crystal & case & method & remark & initial-state oxygen 1s core-electron binding energy minus its mean value in the film without defects [eV] & O 1s binding energy shift in the initial-state approximation, relative to the same atom without the defect [eV] \\
\hline
amorphous In-Ga-Zn oxide (In:Ga:Zn = 5:1:3) & O atom (bonded to 2 In and 2 Zn; 3.25 Å from the defect) at an O vacancy holding one H (charge +1; as H on metal; the missing O was bonded to 1 Ga and 2 Zn; nearest metals Ga at 1.8 Å, Zn at 2.0 Å, Zn at 2.3 Å, Zn at 2.9 Å and Zn at 3.2 Å) & r2SCAN & not checked against measurements; a learned potential made the glass; without the cell's charged background, about 0.2 eV higher per unit of positive charge; with the core hole its sign may differ & 0.56 & 0.31 \\
amorphous InGaZnO$_{4}$ cooled from the melt at 270 K/ps & O atom (bonded to 1 In, 1 Ga and 2 Zn; 2.36 Å from the defect) at interstitial H (charge +1; as a hydroxyl; nearest metals Ga at 2.4 Å, Zn at 2.5 Å, Zn at 2.6 Å, In at 2.9 Å and Zn at 2.9 Å) & r2SCAN & not checked against measurements; a learned potential made the glass; includes a lasting rearrangement of the glass; without the cell's charged background, about 0.2 eV higher per unit of positive charge; with the core hole its sign may differ & -0.49 & 0.04 \\
amorphous indium gallium zinc oxide with an atomic ratio of In:Ga:Zn = 2:1:1 & O atom (bonded to 2 In and 1 Ga; 3.45 Å from the defect) at an O vacancy (charge 0; the missing O was bonded to 4 In; nearest metals In at 1.7 Å, In at 1.9 Å, In at 2.4 Å, In at 2.7 Å and In at 3.6 Å) & r2SCAN & not checked against measurements; a learned potential made the glass; with the core hole its sign may differ & -0.23 & -0.03 \\
amorphous indium gallium zinc oxide with an atomic ratio of In:Ga:Zn = 1:2:1 & O atom (bonded to 1 In, 1 Ga and 1 Zn; 3.69 Å from the defect) at interstitial H (charge -1; as H on metal; nearest metals Zn at 1.7 Å, In at 2.0 Å, In at 2.6 Å, Zn at 3.0 Å and Ga at 3.1 Å) & r2SCAN & not checked against measurements; a learned potential made the glass; usually not the lowest form at this charge; without the cell's charged background, about 0.2 eV higher per unit of positive charge; with the core hole its sign may differ & 0.15 & -0.06 \\
amorphous indium gallium zinc oxide with an atomic ratio of In:Ga:Zn = 4:2:3 & O atom (bonded to 2 In and 1 Ga; 2.80 Å from the defect) at an O vacancy holding one H (charge +1; as H on metal; the missing O was bonded to 1 In, 1 Ga and 1 Zn; nearest metals Ga at 1.8 Å, In at 2.1 Å, Zn at 2.4 Å, In at 3.2 Å and Zn at 3.3 Å) & r2SCAN & not checked against measurements; a learned potential made the glass; without the cell's charged background, about 0.2 eV higher per unit of positive charge; with the core hole its sign may differ & 0.38 & 0.26 \\
amorphous indium-zinc oxide (1:3 In:Zn) & O atom (bonded to 1 In and 3 Zn; 3.95 Å from the defect) at interstitial H (charge +1; as a hydroxyl; nearest metals Zn at 2.4 Å, Zn at 2.5 Å, Zn at 2.5 Å, Zn at 2.5 Å and In at 2.6 Å) & r2SCAN & not checked against measurements; a learned potential made the glass; without the cell's charged background, about 0.2 eV higher per unit of positive charge; with the core hole its sign may differ & 0.43 & 0.28 \\
amorphous indium-gallium oxide (1:1 In:Ga) & O atom (bonded to 2 In and 2 Ga; 3.09 Å from the defect) at interstitial H (charge -1; as H on metal; nearest metals In at 1.8 Å, Ga at 2.1 Å, In at 2.3 Å, Ga at 3.3 Å and In at 3.4 Å) & r2SCAN & not checked against measurements; a learned potential made the glass; usually not the lowest form at this charge; without the cell's charged background, about 0.2 eV higher per unit of positive charge; with the core hole its sign may differ & -0.34 & -0.13 \\
amorphous indium gallium zinc oxide with an atomic ratio of In:Ga:Zn = 1:1:4 & O atom (bonded to 1 Ga and 3 Zn; 2.79 Å from the defect) at an O vacancy holding one H (charge -1; as H on metal; the missing O was bonded to 1 In and 3 Zn; nearest metals Ga at 1.5 Å, In at 1.8 Å, Zn at 2.5 Å, Zn at 2.6 Å and Zn at 3.3 Å) & r2SCAN & not checked against measurements; a learned potential made the glass; metals trap two of the electrons, and in HSE06 such forms are almost never as stable as charge +1; without the cell's charged background, about 0.2 eV higher per unit of positive charge; with the core hole its sign may differ & -0.20 & 0.18 \\